DFT results

Sn$_9$Sb$_6$OSe$_2$ [Cm, monoclinic], (021)-oriented surface; r2SCAN; surface energy 0.31 J/m²
MoN2 [Fd-3m], (311) surface; r²SCAN+rVV10; surface energy 0.80 J/m²
MnGe [P2$_1$3, cubic], (100)-oriented surface; r2SCAN; surface energy 1.01 J/m²
FeCo$_2$B [Pnma, orthorhombic], (110)-oriented surface; r2SCAN; surface energy 2.51 J/m²
La$_2$IrTa$_3$O$_{12}$ [P$\bar{3}$1m, trigonal], (11$\bar{2}$1)-oriented surface; r2SCAN; surface energy 1.17 J/m²
IrGa32As7P24 [P-43m], (211) surface; r2SCAN; surface energy 1.13 J/m²
CsIn2GaTh3Te3 [Cm], (001) surface, another cut; r²SCAN+rVV10; surface energy 0.45 J/m²
orthorhombic CoTe$_2$ [Pnnm, orthorhombic], (120)-oriented surface; r2SCAN; surface energy 0.44 J/m²
Zn3MoN4 [Pmn21], (120) surface; r2SCAN; surface energy 1.06 J/m²
Hf$_8$N [P$\bar{3}$m1, trigonal], (0001)-oriented surface; r2SCAN; surface energy 2.18 J/m²
YCdAsSe [C2/m], (11-3) surface; r²SCAN+rVV10; surface energy 0.72 J/m²
TlDy15O23(O2) [P1], (11-1) surface; r2SCAN; surface energy 1.03 J/m²
Ba$_2$AlNbO$_6$ [P6$_3$/mmc, hexagonal], (11$\bar{2}$2)-oriented surface; r2SCAN; surface energy 1.22 J/m²
Ag11Be2Al11Te24 [C2], (11-2) surface; r2SCAN; surface energy 0.35 J/m²
Cr$_3$N$_4$ [P$\bar{6}$m2, hexagonal], (10$\bar{1}$1)-oriented surface; r2SCAN; surface energy 1.80 J/m²
Tl2TiO3 [P21/m], (350) surface; r2SCAN; surface energy 0.26 J/m²
Rb4Li4Cu2Ga2Se5S3 [C2], (241) surface; r2SCAN (remark: may be polar); surface energy 0.35 J/m²
Zn$_8$Ga$_4$NbSb$_3$N$_{16}$ [P1, triclinic], (2$\bar{1}$1)-oriented surface; r2SCAN (remark: may be polar); surface energy 1.42 J/m²
ScRhTe [P63mc], (0001) surface; r2SCAN (remark: may be polar); surface energy 1.14 J/m²
Cu$_{13}$Ta$_6$Nb$_6$O$_{36}$ [C2/m, monoclinic], (100)-oriented surface; r2SCAN; surface energy 0.83 J/m²
CaLaGe$_3$ [Cmcm, orthorhombic], (170)-oriented surface; PBEsol; surface energy 0.69 J/m²
Na$_3$LiCd$_4$Al$_4$P$_8$ [P1, triclinic], (100)-oriented surface; r2SCAN; surface energy 0.63 J/m²
Cu6Ga6Te5Se7 [P1], (01-1) surface; r²SCAN+rVV10; surface energy 0.58 J/m²
Na$_4$InO [F$\bar{4}$3m, cubic], (311)-oriented surface; r2SCAN; surface energy 0.23 J/m²